Task: estimate the DFT-r2SCAN result for an O vacancy with added H near the interface of SiO<sub>2</sub> on Si<sub>0.75</sub>Ge<sub>0.25</sub>(110) strained to Si (0.3 Å into the amorphous SiO2 from interface 1) (remark: one site in one model; the same calculation in HSE06 missed its lab check).
Answer: energy of the +1/0 transition level relative to the valence-band edge of Si<sub>0.75</sub>Ge<sub>0.25</sub> 0.13 eV and energy of the 0/-1 transition level relative to the valence-band edge of Si<sub>0.75</sub>Ge<sub>0.25</sub> 0.55 eV

Q: What does DFT-HSE06 give for a silicon vacancy near the interface of HfO<sub>2</sub>/SiO<sub>2</sub> on Si<sub>0.75</sub>Ge<sub>0.25</sub>(001) coherently strained to Si (3.1 Å into the Si0.75Ge0.25 from interface 1, the upper (001) face of Si0.75Ge0.25 against SiO2) (remark: one site in one model; one charge is only metastable; this method missed its lab check)?
A: The energy of the +1/0 transition level relative to the valence-band edge of Si<sub>0.75</sub>Ge<sub>0.25</sub> is -0.10 eV.